DFT results

Q: What does r2SCAN give for Ca₃Ge₂Si₂ [No. 71]?
A: The mean Bader charge (Ca) is 1.34 e, the mean Bader charge (Ge) is -1.27 e and the mean Bader charge (Si) is -0.74 e.

Task: estimate the r2SCAN+U result for strontium yttrium uranium oxide (Sr₂YUO₆) [No. 14].
Answer: electron density of states mass 2.1 m_e, effective density of conduction states at 300 K 7.8e+19 per cm³, distance to the next conduction band of its spin 0.00 eV, distance to the conduction bottom of the other spin 0.17 eV, hole density of states mass 29 m_e and effective density of valence states at 300 K 4e+21 per cm³

Q: What does r2SCAN give for CoGa2Se4 [I-4]?
A: The elastic constant (C11) is 63.9 GPa, the elastic constant (C12) is 31.7 GPa, the elastic constant (C13) is 33.5 GPa, the elastic constant (C33) is 69.2 GPa, the elastic constant (C44) is 36.5 GPa and the elastic constant (C66) is 37.6 GPa.

Q: What does r2SCAN give for Ag₆InGa₈ intermetallic [No. 148]?
A: The formation energy is 0.05 eV per atom.